transition-state theory on optB88-vdW//r2SCAN+rVV10 gives bis(ethylbenzene)molybdenum adsorbed on hydroxylated monoclinic ZrO2(-111), with 4.5 bridging OH per nm² (1.33 nm² cell) (remark: not checked against measurements) a Arrhenius activation energy of molecular desorption (250 °C) of 1.14 eV, a log10 of the rate constant of molecular desorption in s⁻¹ (150 °C) of 4.9, a log10 of the rate constant of molecular desorption in s⁻¹ (250 °C) of 7.6, a log10 of the rate constant of molecular desorption in s⁻¹ (350 °C) of 9.3 and a log10 of the rate constant of molecular desorption in s⁻¹ (450 °C) of 10.6.

r2SCAN-D4//ωB97X-D3(BJ) predicts that the gas-phase dissociative ionization e⁻ + GeEt3Cl → GeEt2Cl + C2H5⁺ + 2 e⁻ (remark: not checked against measurements) has a thermochemical threshold energy at 0 K of 11.22 eV.

HSE06+D3(BJ)//r2SCAN+rVV10 gives Ti cluster with 2 atoms on H-covered Si(111), at one H per top Si atom (lowest energy found, reactions with the surface allowed) (remark: the same calculation in r2SCAN+rVV10 missed its lab check; it reacts with the surface, and a lower structure may well be missing; the program warned about an electronic state) a binding energy per atom against isolated adatoms (positive if bound) of 1.08 eV.

r2SCAN+rVV10//rev-vdW-DF2 predicts that intermetallic RuAl(210) surface [Pm-3m, #221] (outer planes as cut: Al/Ru/Al/Ru at depths of 0.0/0.7/1.3/2.0 Å) (remark: not checked against measurements) has a surface energy (at mid-range chemical potentials) of 2.5 J/m2.